Simulation summary

PBE gives SrCaMg4 (#186) (remark: doubtful) a density of states within about 0.4 eV of the Fermi level of 0.752 states/eV per atom.
PBEsol predicts that a neutral vacancy on the nitrogen sublattice in Hf2CN (#166) (32-atom cell) has a density of states within about 0.4 eV of the Fermi level of 0.235 states/eV per atom.